r²SCAN predicts that a nearest-neighbor Si_Al–B_Al pair in aluminum nitride (AlN) (charge +1, C1 symmetry, local vibrational mode: the 3rd highest of 4, mostly of atoms other than the defect's B and Si, in a phonon gap) (remark: its lab check passed, but had no case like this) has a vibrational frequency in the harmonic approximation of 604 cm-1 and a harmonic vibrational frequency with one ¹⁴N atom 1.55 Å from the defect's B replaced by ¹⁵N of 598 cm-1.
RPBE + defect scattering theory gives the rearranged defect that replaces one Zr with B in zirconium disilicide (ZrSi₂) [No. 63] (remark: not checked against measurements; less reliable, as a host atom has left its site) a direction-averaged residual resistivity per atomic percent in the dilute limit of 34.9 μΩ cm per at.%.
DD-RSH-CAM predicts that an Au_Al center in aluminum antimonide (AlSb) (remark: spin-orbit coupling matters here, and is left out; may be too deep; less sure for a partly filled d or f shell) has an acceptor ionization energy (-/0) of 0.49 eV, an Ec − ε(-/0) of 1.30 eV, an ε(2-/-) − Ev of 0.86 eV and an Ec − ε(2-/-) of 0.93 eV.
HSE06 gives Sn replacing Si near the interface of Si₄O₅N₂ on Si(001) (a-Si₄O₅N₂ side, 1.2 Å from interface 2, local coordination 1 N + 3 O) (remark: one site in one model) a net spin magnetic moment in charge state -2 of 0.00 Bohr magnetons, a nearest-neighbour distance of the Sn atom (Sn–O), q = -2 of 2.056 Å and an IAO-based partial atomic charge on Sn at total charge -2 of 0.91 e.
r2SCAN+rVV10 with HSE06 band edges predicts that a Ni_As center in α-arsenic telluride [No. 12] (4i lattice site, nearest-neighbour shell of 6 Te atoms, mean separation 2.88 Å) (remark: this method missed its lab check) has a maximum stable charge state, q_max of 1 e and a lowest stable defect charge state of -1 e.
HSE06 predicts that F on C's site next to vanadium (V, which isn't a vacancy) on Si's site in 4H-SiC [P63mc] (4H polytype, charge +1, spin 3/2, on the hexagonal site of C and the quasi-cubic site of Si, about C1 symmetry, nucleus: Si with 4 C at 1.87 to 1.89 Å, 5.31 Å from the atom with the most spin) (remark: this charge is never the stable one; a state with opposed spins is lower; the ground state is unsure; the isotropic part lacks core polarization) has a ²⁹Si A-tensor principal component of least magnitude of -13.1 MHz, a middle principal silicon-29 HFC value by magnitude of -13.3 MHz and a largest-magnitude principal value of the ²⁹Si hyperfine tensor of -16.7 MHz.
PBE0-D3(BJ)//ωB97X-D3(BJ) predicts that the gas-phase dissociative ionization e⁻ + MnCp(CO)(PF3) → MnCp(PF3) + CO⁺ + 2 e⁻ (remark: not checked against measurements; a ground state's spin is unsure) has a thermochemical threshold at 0 K of 15.20 eV.
r2SCAN ΔSCF on r2SCAN+rVV10 geometries predicts that a surface Ti atom (bonded to 5 O, and to Br of the adsorbate; 1.6 Å below the adsorbate-free surface's top heavy atom; one of 4 alike) beside intact adsorbed HfBr4 on OH-terminated anatase TiO₂(001) (4.7 terminal OH nm⁻²) (coverage 0.78 × 10¹⁴ cm⁻²) (remark: its lab check passed, but had no case like this; the real surface's full reconstruction is left out; less sure for a transition metal in a compound) has a Ti 2p3/2 initial-state shift vs. the substrate line of -0.51 eV.
PBE0-D3(BJ)/SMD//B3LYP-D4 gives the Si-H bond of Si(OSiH₃)(SiH₃)₂-H, a model cluster for native silicon oxide, oxidized by aqueous ClO⁻ (3 extra explicit H2O, [etchant] = 1 M, multistep oxidation pathway) (remark: this method missed its lab check; the change with temperature is unreliable; only the oxidant's O transfer was searched, and its Cl transfer may be much faster) a log10 k (Eyring, per bond, k in s⁻¹, 80 °C, 1 M etchant) of 2.9.
r2SCAN+rVV10 gives the band of the rock of CH3 bonded to C (mixed with the twist of CH2 bonded to C and Rh; the 4th highest in wavenumber of 4 such; one mode per cell) at the reacting site after the step ZnEt2 → ZnEt* + Et* on bare Rh(111) (1.0 nm² cell) (remark: the product may have lower forms) a weight of the assigned motion in the band of 52 %.
r2SCAN on r2SCAN+rVV10 geometries predicts that a C atom (bonded to 3 H and C; one of 6 alike) of intact adsorbed 2,2,6,6-tetramethyl-3,5-heptanedione (enol) on amorphous Al₂O₃ with 7.2 OH groups/nm² (coverage 0.45 × 10¹⁴ cm⁻²) (remark: one small patch, and a learned potential made the glass; the surface is metastable, as it has a lower form) has a Bader effective charge of carbon in the ground state of -0.04 e, a QTAIM charge of C in the presence of the core hole, including the hole's charge of -1.11 e, an adsorbate Bader electron gain in the core-hole state (overstates charge transfer) of 0.06 and a range of initial-state C 1s core-level shifts among like atoms (max − min) of 0.54 eV.
HSE06-D3(BJ)//r2SCAN+rVV10 gives the etch step (*Si)(*SiH)SiBr2 → the surface without it + SiBr2(g) (SiBr2 leaving; once the site has reacted with 1 HBr) on hydrogen-terminated silicon (110) with one Si-H bond per top-layer atom (1.25 nm² surface cell) (remark: r2SCAN+rVV10 missed its lab check on desorption) a reaction energy to separated products of 1.62 eV and an E_des of the gaseous product of 0.64 eV.
r2SCAN+rVV10 on rev-vdW-DF2 geometries predicts that an ordered monolayer of the alcohol C10H5F17O (R-OH → RO* + ½ H2, R = 1H,1H,2H,2H-perfluorodecyl) on (111) face of bare aluminum (grafting density 2.9 molecules/nm², 1 per simulation cell) (remark: not checked against measurements) has a substrate workfunction (WF) before SAM deposition of 4.13 eV.
optB88-vdW//rev-vdW-DF2 gives the reaction RuCl2(CO)3* → RuCl2(CO)2* + CO* on Ru/Si-terminated CsCl-type RuSi(110) precovered with 16.5 Ru per nm² (surface cell area 0.97 nm²) (remark: the same calculation in rev-vdW-DF2 missed its lab check on clean surfaces' barriers; the program warned about an electronic state; an adsorbed state may be short-lived; it may split as it lands; the surface itself rearranges) a transition-state energy relative to the adsorbed reactant of 0.36 eV.
LAK ΔSCF on r2SCAN geometries gives a-In-Ga-O (cation ratio In:Ga = 1:1) (undefected) (remark: such values missed their lab check; a learned potential made the glass) a shift in mean EB(O 1s) − EB(In 3d) with respect to crystalline In₂O₃, largest of 8 quenched samples of 0.17 eV and a 1σ of Δ⟨EB(O 1s) − EB(In 3d)⟩ over 8 quenched samples of 0.06 eV.
r2SCAN+rVV10 predicts that orthorhombic antipolar ZrO₂ (space group No. 61, Pbca) containing zinc on 3.12% of its cation sites and charge-balancing oxygen vacancies on 1.56% of its O sites (on a (001) polar-phase template at +2% epitaxial strain, in its own energetically favored orientation, one Zr₃₁ZnO₆₃ quasirandom configuration) has a mean Bader net atomic charge on zinc of 1.37 e, a mean Bader net atomic charge on zirconium of 2.69 e and a mean Bader net atomic charge on oxygen of -1.34 e.